DFT results

According to HSE06 hybrid DFT, trigonal Li3LaAs2(10-10) (space group P-3m1, No. 164) (18.7-Å-thick slab) has an electron affinity of 3.53 eV.
According to r2SCAN meta-GGA, tetragonal Hf2TiO6(001) (space group P4_2/mnm, No. 136) (18.7-Å-thick slab) has an electron affinity of 1.95 eV.
At the HISS level, the (11-20) surface of RbTlI2 (space group R3m) (14.7 Å film) shows an electron affinity of 2.00 eV.
According to PBEsol+D3(BJ), monoclinic NaLiZnSe2(110) (space group C2/m, No. 12) (7.6-Å-thick slab) has an electron affinity of 3.10 eV.